Simulation summary

InGaZnO4 (amorphous, low density, 4.75 g/cm³), Zn atom (bonded to 4 O; 3.72 Å from the defect) at interstitial H (charge -1; as H on metal; nearest metals In at 1.9 Å, In at 1.9 Å, Ga at 3.2 Å, Ga at 3.2 Å and Zn at 3.3 Å); r2SCAN (remark: such values missed their lab check; a learned potential made the glass; usually not the lowest form at this charge; includes a lasting rearrangement of the glass); ⁶⁷Zn NMR quadrupolar coupling parameter C_Q -26.8 MHz; electric field gradient asymmetry parameter 0.65